DFT results

DFT (r2SCAN) gives B in Si(001) (strain +3%, Δμ_As = −0.41 eV) a chemical potential at which the surface clears of -0.896 eV, a mean surface stress ⟨f⟩ of 2.00 N/m, a distance to the nearest phase boundary of 0.42 eV and a ΔE (segregation) of -0.256 eV.